Calculated properties

We ran r²SCAN on Ca2MgMoO6 [P21/c] and found that its conduction-band effective mass is 1.90 m0.
When CaYON [P4/mmm] is calculated with r²SCAN, the conduction-band effective mass is 0.29 m0.
When Cl8Cu2MoTl [P-1] is calculated with r2SCAN+U+rVV10, the conduction-band effective mass is 13.00 m0.
We ran r2SCAN+U+rVV10 on CaCl6CrRb [P-31c] and found that its conduction-band effective mass is 28.00 m0.
We ran r2SCAN+rVV10 on C12H12IN3O [P-1] and found that its conduction-band effective mass is 4.30 m0.
When AcMnO4 [I41/amd] is calculated with r2SCAN+U, the conduction-band effective mass is 4.60 m0.
When Ba3GeO4 [Pmn21] is calculated with r²SCAN, the conduction-band effective mass is 1.30 m0.
When C16H12O3 [P21] is calculated with r2SCAN+rVV10, the conduction-band effective mass is 2.80 m0.
We ran r2SCAN+rVV10 on Cl5CsLiY [C2/c] and found that its conduction-band effective mass is 2.00 m0.
We ran r²SCAN on HfO4Sn [Cmmm] and found that its conduction-band effective mass is 0.37 m0.
We ran r2SCAN+rVV10 on Bi2CuSbSe5 [Cmc21] and found that its conduction-band effective mass is 0.25 m0.
We ran r2SCAN+rVV10 on Ba2F2Po [I4/mmm] and found that its conduction-band effective mass is 0.67 m0.